With BLYP, we obtain for rhombohedral ScInS2 [R3m] an E_f of -1.49 eV per atom. Calculations on rhombohedral Cs2AuCl [R-3m] with r²SCAN+D3(BJ) (remark: doubtful: it includes the strain energy of another functional's geometry) yield an E_f of -1.27 eV per atom. With SevenNet-0+D3(BJ) (machine-learned potential), we obtain for rhombohedral Ca2In4S7O [R3m] an E_f of -1.16 eV per atom. With HSE, we obtain for orthorhombic Cs3Au2Br [Immm] an E_f of -0.83 eV per atom. Calculations on tetragonal Zn4HgSeTe4 [I-4] with WC (remark: doubtful: it includes the strain energy of another functional's geometry) yield an E_f of -0.31 eV per atom. With HSE, we obtain for trigonal RbKPtF6 [P312] an E_f of -2.25 eV per atom. With HSE, we obtain for tetragonal CaAu2GaGe [I4mm] an E_f of -0.49 eV per atom. With GGA-PBEsol, we obtain for triclinic SrCaF2Br2 [P-1] an E_f of -3.08 eV per atom. Calculations on hexagonal YNiGe [P6_3/mmc] with GGA-PBEsol yield an E_f of -0.81 eV per atom. With r²SCAN, we obtain for CsScMnCl6 [P312] an E_f of -2.18 eV per atom. With r²SCAN, we obtain for tetragonal HfNb2CN2 [I4mm] an E_f of -1.27 eV per atom. With TM, we obtain for Ti3TaC2As2 [P3m1] (remark: doubtful: it includes the strain energy of another functional's geometry) an E_f of -0.95 eV per atom. Calculations on orthorhombic Au2ZnSiS4 [Pmn2_1] with r²SCAN yield an E_f of -0.45 eV per atom. Calculations on monoclinic Zn2CdHgS3Se [Pm] with GGA-PBEsol yield an E_f of -0.58 eV per atom. Calculations on orthorhombic BaSrRh4Ge2As2 [Amm2] with DFT-LDA (remark: doubtful: it includes the strain energy of another functional's geometry) yield an E_f of -0.78 eV per atom. With r²SCAN, we obtain for tetragonal K2HgSe2 [I4/mmm] an E_f of -1.00 eV per atom. With rSCAN, we obtain for monoclinic Al2In2AsSb3 [C2] (remark: doubtful: it includes the strain energy of another functional's geometry) an E_f of -0.31 eV per atom. Calculations on monoclinic Ag2ZnSiS2Se2 [C2] with GGA-PBEsol yield an E_f of -0.40 eV per atom. With r²SCAN, we obtain for orthorhombic SrYAgSe3 [Cmcm] an E_f of -1.75 eV per atom. With SevenNet-0 (machine-learned potential), we obtain for orthorhombic NbVN2 [Pmc2_1] an E_f of -0.90 eV per atom. With GGA-PBEsol, we obtain for tetragonal TlAlS2 [I-4m2] an E_f of -0.82 eV per atom. With LAK, we obtain for tetragonal Zr2Al [I4/mcm] (remark: doubtful: it includes the strain energy of another functional's geometry) an E_f of -0.38 eV per atom. With r²SCAN, we obtain for Au2MnZrSe4 [Fmm2] an E_f of -0.63 eV per atom. Calculations on monoclinic ordered ReS1.5Se0.5 [Pm] with rVV10 yield an E_f of -0.37 eV per atom. Calculations on monoclinic BeZnCd4S6 [Cm] with PET-OMAD-S+D3(BJ) (machine-learned potential) yield an E_f of -0.78 eV per atom. With r²SCAN, we obtain for Pd5In [P4/mmm] an E_f of -0.24 eV per atom. Calculations on trigonal Ti2Sn3S7Se3 [P3m1] with HSE06+D3(BJ) yield an E_f of -0.90 eV per atom. With r²SCAN, we obtain for Au2CdSiTe4 [I-42m] an E_f of -0.15 eV per atom. With DFT-LDA, we obtain for tetragonal CaSiP2 [I-42d] (remark: doubtful: it includes the strain energy of another functional's geometry) an E_f of -0.70 eV per atom. With optB86b-vdW, we obtain for tetragonal ordered InP0.4Sb0.6 [I-4m2] (remark: doubtful: it includes the strain energy of another functional's geometry) an E_f of -0.07 eV per atom. Calculations on trigonal IrSF [P3m1] with rVV10 yield an E_f of -0.93 eV per atom. With GGA-PBEsol, we obtain for Hg2Zn3S3Te2 [R3m] an E_f of -0.38 eV per atom.